Computed values

We ran SevenNet-0 (machine-learned potential) on Zn2HfSiO6 [R3] and found that its C44 is 92.79 GPa, its ν_VRH is 0.316, its polycrystalline longitudinal sound velocity is 7.053 km s⁻¹, its polycrystalline shear wave velocity is 3.658 km s⁻¹ and its Debye temperature from elastic constants is 561.1 K. We ran GFN1-xTB (tight binding) on Si [P43212] and found that its C44 is 40.78 GPa, its ν_VRH is 0.243, its Vickers hardness (empirical model) is 6.115 GPa, its polycrystalline longitudinal sound velocity is 7.194 km s⁻¹, its polycrystalline shear wave velocity is 4.190 km s⁻¹ and its Debye temperature from elastic constants is 508.0 K. Experiment gives Si (Fd-3m) a Poisson's ratio of 0.28 (298 K), a longitudinal speed of sound of 8.97 km/s, a transverse speed of sound of 5.4 km/s and a Debye temperature of 647 K (calorimetric, low-temperature limit, T to 0 K). Experiment gives Si (cubic, Fd-3m) a Knoop hardness of 1150 kgf/mm², or 11.28 GPa (298 K). When RhIrBaO6 [P-31m] is calculated with SevenNet-l3i5 (machine-learned potential), the C44 is 28.52 GPa, the ν_VRH is 0.329, the polycrystalline longitudinal sound velocity is 4.260 km s⁻¹, the polycrystalline shear wave velocity is 2.149 km s⁻¹ and the Debye temperature from elastic constants is 288.3 K. When Al3PtCo2 [P4/mmm] is calculated with SevenNet-l3i5 (machine-learned potential), the C44 is 74.37 GPa, the ν_VRH is 0.370, the polycrystalline longitudinal sound velocity is 5.446 km s⁻¹, the polycrystalline shear wave velocity is 2.471 km s⁻¹ and the Debye temperature from elastic constants is 356.9 K.